First-principles data

The (10-10) surface of Y3AuAl3Ge2 (P-62m) (12.1 Å film) was studied in PBEsol, where its workfunction equals 3.0 eV.